With ωB97M-V//ωB97X-D3(BJ), we obtain for removal of one neutral bromine atom from RuBr$_{2}$(CO)$_{2}$⁺ in vacuum to leave RuBr(CO)$_{2}$⁺ (remark: not checked against measurements; a ground state's spin is unsure) a dissociation energy at 0 K of 1.82 eV. Calculations on the gas-phase protolysis InCl3 + HCOOH → In(HCOO)Cl2 + HCl with ωB97X-D3(BJ) yield a length of the newly formed In–O bond in the first product of 2.18 Å, a MBO(In–O) for the new bond in the first product of 0.98, a Hirshfeld partial charge on the In atom of the first product of 0.70 e, a new H–Cl bond length in the second product of 1.28 Å and a Mayer bond order between the newly bonded H and Cl atoms in the second product of 0.99. Calculations on adsorbed CH$_{2}$CH$_{2}$OH on Mo(110) with preadsorbed Br at 5.3 atoms/nm² (in-plane cell area 1.12 nm²) with rev-vdW-DF2 (remark: this method missed its lab check on clean surfaces; the layer rearranges into a higher form than its reference, and a lower one may exist) yield a formation energy taking CH$_{4}$(g), H$_{2}$O(g) and H$_{2}$(g) as reference states of 1.47 eV and an adsorption energy difference from the bare surface (positive if weaker) of 0.58 eV. Calculations on the homogeneous gas reaction in which MoF$_{5}$ and SiH$_{2}$Cl$_{2}$ swap ligands to yield MoClF$_{4}$ and SiH$_{2}$ClF with transition-state theory with Eckart tunneling on ωB97M-V//ωB97X-D3(BJ) (remark: not checked against measurements) yield a log10 rate constant (cm3 molecule-1 s-1, 100 °C, high-P limit) of -17.3, a log10 rate constant (cm3 molecule-1 s-1, 200 °C, high-P limit) of -16.8, a log10 rate constant (cm3 molecule-1 s-1, 300 °C, high-P limit) of -16.5 and a log10 rate constant (cm3 molecule-1 s-1, 400 °C, high-P limit) of -16.2. Calculations on the reaction Ta((CH3)3CNH)N* → Ta((CH3)3CN)N* + H* on N-terminated ε-TaN(10-11) with harmonic transition-state theory on r2SCAN+rVV10//rev-vdW-DF2 (remark: the same calculation in rev-vdW-DF2 missed its lab check on barriers; the barrier may be too low, as DFT didn't follow the whole path) yield a log10 of the forward rate constant in s⁻¹ at 200 °C of 4.1, a log10 of the forward rate constant in s⁻¹ at 300 °C of 5.8, a log10 of the forward rate constant in s⁻¹ at 400 °C of 7.0 and a log10 k$_{b}$ (s⁻¹ per site, unit coverages) at 300 °C of -2.1. With transition-state theory on PBE0-D3(BJ), we obtain for the gas-phase reaction GeH3(NHtBu) → GeH3(NH2) + Me2C=CH2 (remark: not checked against measurements) a log10 k$_{uni}$ (s⁻¹) in the high-pressure limit at 200 °C of -16.9, a log10 k$_{uni}$ (s⁻¹) in the high-pressure limit at 300 °C of -11.6 and a log10 k$_{uni}$ (s⁻¹) in the high-pressure limit at 400 °C of -7.8. Calculations on the point defect $\mathrm{W_{i}}$ in W (No. 229) (two W atoms sharing one W site, pair axis roughly ∥ ⟨1-22⟩) with r2SCAN yield a relaxation volume in a 108-site supercell of 26.6 Å3, a ΔS$_{f}$^vib (vibrational formation entropy) of 11.3 k_B and a QTAIM charge of the W interstitial atom of -0.31 e. Calculations on the third transition state in the aqueous cleavage of the Si-Si bond of SiH(SiH3)2-SiH3 (a cluster model of silicon) by water (helped by NH3) (3 further explicit waters, etchant at 1 mol/L, associative path; at this point: H transfer) with ωB97M-V/SMD//B3LYP-D4 yield an intrinsic atomic orbital partial charge on the central silicon atom of 0.68 e and an IAO atomic charge on the departing Si atom of -0.04 e. With HSE06-D3(BJ)//r2SCAN+rVV10, we obtain for the etch step (*C)3SiH + CF3(g) → (*C)3Si• + CHF3(g) (CF3• taking H) on 4H-SiC(0001) with a single hydrogen atom chemisorbed on each first-layer Si atom (simulation cell of 0.98 nm²) (remark: not checked against measurements; on the hexagonally stacked one of this polytype's two terraces) an initial-state adsorption energy E$_{ad}$ (negative for binding) of -0.16 eV, an E$_{rxn}$ (non-interacting products minus non-interacting reactants) of -0.71 eV, a final-state energy relative to the separated reactants (products still adsorbed) of -0.88 eV and an energy required to desorb the volatile reaction product of 0.17 eV. With r2SCAN, we obtain for an O atom (bonded to 2 In, 1 Ga and 1 Zn at 1.87 to 2.30 Å) in amorphous InGaZnO_x (In/Ga/Zn molar ratio 4/2/3) (quenched structure 6, no defects) (remark: such values missed their lab check; a learned potential made the glass) a ¹⁷O quadrupolar coupling constant C_Q of -2.00 MHz and an asymmetry parameter η of the electric field gradient tensor of 0.62. With r2SCAN+rVV10, we obtain for (Ca, Ta)-codoped w-AlN with Ca on 33.3% and Ta on 16.7% of cation sites (σ = 0, single SQS configuration, Al$_{24}$Ca$_{16}$Ta$_{8}$N$_{48}$) a CN_eff(N) of 3.0 and a mean bond length of nitrogen atoms of 1.951 Å. With r2SCAN-D4//ωB97X-D3(BJ), we obtain for the gas-phase DEA channel WCl$_{3}$(NH$_{2}$) + e⁻ → WCl$_{3}$⁻ + NH$_{2}$ (remark: not checked against measurements) a 0 K thermochemical limit for the reaction of 1.85 eV. Calculations on the gas-phase reaction Al(OEt)3 + NH3 → Al(NH2)(OEt)2 + EtOH with ωB97M-V//PBE0-D3(BJ) (remark: not checked against measurements) yield a ΔH_298K for the reaction of 43.9 kJ mol⁻¹, a Gibbs free energy of reaction at 298 K and 1 bar of 34 kJ mol⁻¹, a Gibbs free energy of reaction at 500 K and 1 bar of 25 kJ mol⁻¹ and a Gibbs free energy of reaction at 700 K and 1 bar of 15 kJ mol⁻¹. With PBE0-D3(BJ)/SMD//B3LYP-D4 with 12 explicit outer waters, we obtain for the solution-phase equilibrium [Si(C$_{4}$H$_{4}$O$_{6}$)(OH)$_{3}$]⁻ ⇄ [Si(C$_{4}$H$_{3}$O$_{6}$)(OH)$_{3}$]²⁻ + H⁺ (solvent: water) (ligand, in any protonation state: L-tartrate) (remark: the same calculation in ωB97M-V/SMD missed its lab check; the method's mean absolute error on like measurements is 2.2 log units) a dissociation constant (pKa, 25 °C) of -0.5. With r2SCAN+rVV10, we obtain for (Zn, Hf)-codoped w-AlN with Zn on 16.7% and Hf on 16.7% of cation sites (σ = 0, single SQS configuration, Al$_{32}$Zn$_{8}$Hf$_{8}$N$_{48}$) (remark: this method missed its lab check) a kt² of 12.8 %. With CCSD(T)//ωB97X-D3(BJ), we obtain for the gas-phase dissociative electron attachment e⁻ + SnH3(NHMe) → SnH2(NHMe) + H⁻ (remark: not checked against measurements) a 0 K thermochemical limit for the reaction of 2.35 eV. With a collision-limit estimate on PBE0-D3(BJ), we obtain for the gas-phase reaction Hf(MeCp)(NEt2)3 → Hf(MeCp)(NEt2)2 + NEt2 (remark: not checked against measurements) an upper bound on log10(k∞/s⁻¹) at 200 °C of -17.2, an upper bound on log10(k∞/s⁻¹) at 300 °C of -10.5 and an upper bound on log10(k∞/s⁻¹) at 400 °C of -5.9. Calculations on Cl substituting for one W atom at a depth of 5.1 Å in Si-terminated tetragonal WSi$_{2}$(112) (Cl moves off-site on relaxation) with BEEF-vdW on rescaled rev-vdW-DF2 geometries (remark: the same calculation in rev-vdW-DF2 missed its lab check on pure metals) yield a Cl_W defect formation energy with chemical potentials fixed by gas-phase HCl minus ½ H$_{2}$ for Cl and the elemental solid for W of 6.46 eV. With r2SCAN+rVV10, we obtain for MoF$_{6}$ on fluorinated α-Al$_{2}$O$_{3}$(0001), bridging F density 15.3 × 10¹⁴ cm⁻² (molecularly adsorbed at 0.73 per nm²) a net QTAIM charge of the adsorbate of 0.00 e and a vacuum level shift ΔE$_{vac}$ due to adsorption of -0.01 eV. Calculations on the twin-like I3 (T2) stacking fault on (0001) planes in Mg (No. 194) with PBEsol on r2SCAN geometries (remark: not checked against measurements) yield a fault energy per unit area of 41.2 mJ/m². With r2SCAN, we obtain for an O atom (bonded to 2 In and 1 Ga; to 3 In and 1 Ga without the defect; 2.64 Å from the defect) at an O vacancy (charge +2; the missing O was bonded to 3 In and 1 Ga; nearest metals In at 2.2 Å, Ga at 2.3 Å, In at 2.5 Å, In at 2.6 Å and Ga at 3.8 Å) in amorphous In-Ga oxide (In:Ga = 1:1) (remark: such values missed their lab check; a learned potential made the glass) a ¹⁷O quadrupolar coupling constant C_Q of 4.65 MHz and an asymmetry parameter η of the electric field gradient tensor of 0.28. With PBEsol, we obtain for t-phase HfO$_{2}$ (space group P42/nmc) with 6.25 cation% Ce (on a (001) polar-phase template at 0% epitaxial strain, in its own energetically favored orientation, one Hf$_{30}$Ce$_{2}$O$_{64}$ quasirandom configuration) (remark: the same calculation in r2SCAN+rVV10 missed its lab check) a relative energy with respect to the ferroelectric Pca2_1 film of 65.4 meV per formula unit. Calculations on the gas-phase dissociative electron attachment e⁻ + Ta(NtBu)Br → TaBr⁻ + NtBu with r2SCAN-D4//ωB97X-D3(BJ) (remark: not checked against measurements; a ground state's spin is unsure) yield a 0 K thermochemical limit for the reaction of 4.77 eV. With ωB97M-V/SMD//B3LYP-D4 with no outer waters, we obtain for aqueous [InF2(OH)(H2O)3] (octahedral, singlet) an In-F bond order (Wiberg) of 0.43, a Wiberg index for the indium–hydroxide bond of 0.56, a minimum In–water Wiberg bond order of 0.23 and a highest WBI among the In–H2O bonds of 0.25. Calculations on the gas-phase dissociation TeMe(SMe)⁺ → TeMe + SMe⁺ with ωB97M-V//ωB97X-D3(BJ) (remark: not checked against measurements) yield a dissociation energy at 0 K of 3.62 eV. With HSE06 on r2SCAN+rVV10 geometries, we obtain for Pca2₁ ZrO$_{2}$ with 6.25% Gd on cation sites, compensated by vacancies on 1.56% of O sites ((001) layer under equibiaxial strain of 0%, one Zr$_{30}$Gd$_{2}$O$_{63}$ special quasi-random cell, domain-wall-free switching with interchange of spacer and polar sublayers) (remark: 4f levels left out) a calculated energy band gap (at the transition state) of 5.4 eV. With PBE0-D3(BJ), we obtain for the gas-phase reaction VEt4 + H2O → VEt3(OH) + C2H6 (remark: not checked against measurements) a ΔH_298K for the reaction of -152.5 kJ mol⁻¹ and an entropy of reaction at 298 K and 1 bar of 6 J/(mol K). Calculations on an O atom (bonded to 1 In and 2 Ga; 2.90 Å from the defect) at interstitial H (charge -1; as H on metal; nearest metals Zn at 1.8 Å, In at 1.9 Å, In at 2.8 Å, Ga at 2.8 Å and In at 3.1 Å) in a-InGaZnO$_{4}$ (low density, 5.24 g/cc) with r2SCAN (remark: not checked against measurements; a learned potential made the glass; usually not the lowest form at this charge; without the cell's charged background, about 0.2 eV higher per unit of positive charge; with the core hole its sign may differ) yield an initial-state O 1s binding energy relative to the average for oxygen in the defect-free film of 0.20 eV and an initial-state contribution to the O 1s binding energy shift, referenced to the same atom with no defect present of -0.09 eV. Calculations on the aqueous equilibrium [Sb(C2H4NO2)(OH)2(H2O)] ⇌ [Sb(C2H4NO2)(OH)3]⁻ + H⁺ (ligand, in any protonation state: glycinate) with ωB97M-V/SMD//B3LYP-D4 with no outer waters and a literature proton hydration energy (remark: this method missed its lab check; the method's mean absolute error on like measurements is 4.1 log units) yield a dissociation constant (pKa, 25 °C) of 8.2 and a standard reaction free energy ΔG° at 25 °C of 46.8 kJ mol⁻¹. Calculations on aqueous-phase [Zn(CH$_{3}$O$_{3}$S)(H$_{2}$O)$_{5}$]+ (octahedral, singlet, ligand bound by 1 sulfuryl O; ligand, in any protonation state: methanesulfonate) with B3LYP-D4/C-PCM with no outer waters yield an O–H bond length for the most positively charged H of 0.971 Å, an E$_{ZPE}$ of 459.1 kJ mol⁻¹ and a coordination number of the Zn center of 6. Calculations on the bond scission of adsorbed C$_{2}$H$_{5}$ that gives CH$_{3}$CH* and H* on iridium (211) with optB88-vdW//rev-vdW-DF2 (remark: the same calculation in rev-vdW-DF2 missed its lab check) yield an E$_{TS}$ − E$_{IS}$, with the adsorbed reactant as initial state of 0.13 eV. Calculations on the aqueous conversion of [CoF4(H2O)2]⁻ (octahedral, singlet) to [CoF4(H2O)2]⁻ (octahedral, quintet) with ωB97M-V/SMD//B3LYP-D4 with no outer waters (remark: not checked against measurements) yield a standard ΔG at 25 °C of -13.4 kJ mol⁻¹.